Simulation summary

Sn substituting for Ge in Fe3Ge (space group Fm-3m) (1 in 8) was studied in DFT (PBEsol), where its density of electronic states g(E) within roughly 0.4 eV on either side of the Fermi level equals 0.881 states/eV per atom, its electron spin polarization in an energy window around EF equals -2.17 %, its total spin moment per cell equals 41.35 μB and its maximum local spin moment equals 2.591 μB.

copper germanium telluride (space group P1, triclinic) was studied in DFT-LDA, where its density of electronic states g(E) within roughly 0.4 eV on either side of the Fermi level equals 0.290 states/eV per atom.

A neutral Se vacancy defect (site 10 of 10) in Hf2 Se10 Ti1 Zr2 (space group P3m1, trigonal) (45-atom cell) was studied in rVV10, where its density of electronic states g(E) within roughly 0.4 eV on either side of the Fermi level equals 0.370 states/eV per atom.

A neutral Cu antisite on the Mg site in Cu3 Mg2 Pd3 (space group Pmmm, orthorhombic) (32-atom cell) was studied in DFT (PBEsol), where its density of electronic states g(E) within roughly 0.4 eV on either side of the Fermi level equals 0.290 states/eV per atom.

Within HSE12s, a neutral In antisite on the Ag site (site 1 of 2) in Ag2 In1 (space group Pnma, orthorhombic) (24-atom cell) is found to have a density of electronic states g(E) within roughly 0.4 eV on either side of the Fermi level of 0.267 states/eV per atom.

Measurements on Fe1 Ni3 (Pm-3m) find an ordered moment of 3 μB (for Fe, ordered alloy, approximate value, neutron scattering). Fe1 Ni3 (space group Fmmm, orthorhombic) was studied in HISS, where its density of electronic states g(E) within roughly 0.4 eV on either side of the Fermi level equals 0.193 states/eV per atom, its electron spin polarization in an energy window around EF equals 7.37 % and its maximum local spin moment equals 3.542 μB.

Zn at the In position in Cu1 In1 La1 (space group P31m, trigonal) (1 in 9) was studied in DFT (PBEsol), where its density of electronic states g(E) within roughly 0.4 eV on either side of the Fermi level equals 0.677 states/eV per atom.

Li substituting for Cu (site 6 of 7) in Pt5Cu7 (space group P3m1) (14.3% Li) was studied in r²SCAN+SOC, where its density of electronic states g(E) within roughly 0.4 eV on either side of the Fermi level equals 0.447 states/eV per atom.

Co2IrPtAl12 (space group Pm) was studied in DFT-LDA, where its density of electronic states g(E) within roughly 0.4 eV on either side of the Fermi level equals 0.616 states/eV per atom, its electron spin polarization in an energy window around EF equals -19.58 % and its maximum local spin moment equals 0.893 μB.

A neutral Ga antisite on the Al site in Al1 Ga1 Hf4 N2 (space group P-6m2, hexagonal) (32-atom cell) was studied in r2SCAN meta-GGA, where its density of electronic states g(E) within roughly 0.4 eV on either side of the Fermi level equals 0.311 states/eV per atom.

Within r²SCAN+SOC, Ti at the Sc position in In1 N1 Sc2 Y1 (space group P2/m, monoclinic) (1 in 12) is found to have a density of electronic states g(E) within roughly 0.4 eV on either side of the Fermi level of 0.517 states/eV per atom.

Cd at the Al position (site 1 of 2) in Ag1 Al4 Cu15 (space group P4/mmm, tetragonal) (25% Cd) was studied in MS-B86bl, where its density of electronic states g(E) within roughly 0.4 eV on either side of the Fermi level equals 0.314 states/eV per atom.

A neutral Ge-on-V antisite (site 2 of 3) in TiV3C2Ge2 (space group P3m1) (32-atom cell) was studied in optB88-vdW, where its density of electronic states g(E) within roughly 0.4 eV on either side of the Fermi level equals 0.621 states/eV per atom.

Within r2SCAN meta-GGA, C3 Mo1 Si3 Ti8 (space group P1, triclinic) (close pair) is found to have a density of electronic states g(E) within roughly 0.4 eV on either side of the Fermi level of 0.510 states/eV per atom.

Within HSE06 hybrid DFT, Ir1 Ru3 S8 (space group R-3, rhombohedral) is found to have a density of electronic states g(E) within roughly 0.4 eV on either side of the Fermi level of 0.275 states/eV per atom.

A neutral Zn vacancy (site 3 of 5) in CuZn15 (space group P-6m2) (48-atom cell) was studied in HSE06 hybrid DFT, where its density of electronic states g(E) within roughly 0.4 eV on either side of the Fermi level equals 0.151 states/eV per atom.

Within r2SCAN meta-GGA, a neutral Nb vacancy defect (site 1 of 3) in Al2 C4 Mo3 Nb3 (space group P3m1, trigonal) (48-atom cell) (remark: doubtful: the cells may differ in a second way, such as a distortion that only some of them made, so their differences needn't come from the stated change) is found to have a density of electronic states g(E) within roughly 0.4 eV on either side of the Fermi level of 0.447 states/eV per atom.

A neutral Mg vacancy defect in Ag3 Mg3 Pd2 (space group P-62m, hexagonal) (24-atom cell) was studied in r²SCAN+rVV10, where its density of electronic states g(E) within roughly 0.4 eV on either side of the Fermi level equals 0.303 states/eV per atom.

Within WC, La substituting for W in WAl5 (space group P6322) (25% La) is found to have a density of electronic states g(E) within roughly 0.4 eV on either side of the Fermi level of 0.312 states/eV per atom.

Within r2SCAN meta-GGA, Sc substituting for Hf (3-fold site) in Hf5Co2Sb (space group Fmmm) (1 in 20) is found to have a density of electronic states g(E) within roughly 0.4 eV on either side of the Fermi level of 0.919 states/eV per atom.

S at the As position (site 1 of 2) in As3 Sb1 Y4 (space group Cmmm, orthorhombic) (1 in 12) was studied in DFT (PBEsol), where its density of electronic states g(E) within roughly 0.4 eV on either side of the Fermi level equals 0.156 states/eV per atom.

Within rMS-RPBEl, Bi2 Fe1 (space group I4/mcm, tetragonal) is found to have a density of electronic states g(E) within roughly 0.4 eV on either side of the Fermi level of 0.677 states/eV per atom, an electron spin polarization in an energy window around EF of -46.38 % and a maximum local spin moment of 2.640 μB.

Within DFT (PBEsol), Bi at the Cu position in rhombohedral perovskite LaCuO3 (1 in 8) is found to have a density of electronic states g(E) within roughly 0.4 eV on either side of the Fermi level of 0.270 states/eV per atom.

A neutral Pt vacancy (next to 7 Al and 1 Ni) in Pt3NiCuAl7 (space group Amm2) (24-atom cell) was studied in WC, where its density of electronic states g(E) within roughly 0.4 eV on either side of the Fermi level equals 0.409 states/eV per atom.